DFT results

[r2SCAN] Ba8AgIn2 in C2/m: plasma frequency = 1.21 eV, rms Fermi velocity = 1.94 ×10⁵ m/s, resistivity times mean free path = 69.3 ×10⁻¹⁶ Ω m², lowest plasma frequency = 0.81 eV, highest plasma frequency = 1.71 eV, resistivity times mean free path along best axis = 37.3 ×10⁻¹⁶ Ω m²
[r2SCAN] intermetallic Hf₂Ta₂Ru in No. 139: reflectance (450 nm) = 52 %, reflectance (550 nm) = 54 %, reflectance (633 nm) = 52 %, reflectance (650 nm) = 52 %
[r2SCAN] Y2Pt4Zn3Al in P-4m2: interband ε2 (0.5 eV) = 69, interband ε2 (0.75 eV) = 60, interband ε2 (1 eV) = 36, interband ε2 (1.25 eV) = 26, interband ε2 (1.5 eV) = 18, interband ε2 (2 eV) = 13
[r2SCAN+rVV10] cesium strontium chloride (Cs₆SrCl₈) in No. 148: electrons per atom (filled shells, Cs 5p) = 6.0, band centre from the valence band top (filled shells, Cs 5p) = -6.09 eV, electrons per atom (filled shells, Cl 3p) = 5.8, band centre from the valence band top (filled shells, Cl 3p) = -0.67 eV
[r2SCAN] titanium tantalum indium carbide (Ti₂Ta₄In₃C₃) in No. 15: volume = 15.3 Å³/atom
[r2SCAN+rVV10] C₁₄H₁₂N₂NiO₂ in No. 14: mean electron effective mass = 3.60 m_e
[r2SCAN] Al8SiO14 in Pmc21: electron mass (along a) = 0.40 m_e, electron mass (along b) = 0.60 m_e, electron mass (along c) = 1.4 m_e
[r2SCAN+U] lithium manganese titanium fluoride (LiMnTiF₆) in No. 150: shear modulus = 32.1 GPa, Young's modulus = 85.1 GPa, Poisson ratio = 0.33, density = 3.58 g/cm³, hydrostatic bulk modulus = 81.4 GPa, universal anisotropy index = 0.64; vs measured: density 3.571 g/cm³ (trigonal, LiMnGaF6 type, X-ray density)
[r2SCAN+rVV10 shifted to the HSE06 gap] KScIn2Br6 in R-3: onset of direct absorption at 1 per μm = 3.59 eV, calculated onset above band gap = 0.01 eV, onset of direct absorption at 10 per μm = 3.68 eV, direct absorption at 589 nm = 0.00 per μm, efficiency of an ideal solar cell 0.5 μm thick by direct absorption = 0.9 %
[r2SCAN] lithium ruthenium technetium oxide (Li₄RuTcO₆) in No. 5: electron mass (at 13° from a) = 11 m_e, electron mass (along b) = 21 m_e, electron mass (at 13° from the normal to the ab plane) = 29 m_e
[r2SCAN] intermetallic Cu₃Ag₂Zn₄ in No. 12: width of hyperbolic range = 0.00 eV, mean interband ε2 from 800 to 2500 nm = 7.8
[r2SCAN] Y2ScPt2In3 in Amm2: width of hyperbolic range = 0.00 eV, mean interband ε2 from 800 to 2500 nm = 38